{"compound": "CuAu2Zn", "space_group": "I-4m2", "method": "r2SCAN", "DOS at EF [per eV per atom]": 0.28}